r2SCAN meta-GGA predicts that BiCd2GaO6 (No. 146) (gap: HSE06, wavelength: 589, thickness: 500) has a computed Kane energy of the transition across the least direct gap of 0.05 eV.

r²SCAN+rVV10 gives CsCdPO4 (P63) (gap: HSE06, wavelength: 589, thickness: 500) a computed Kane energy of the transition across the least direct gap of 0.00 eV.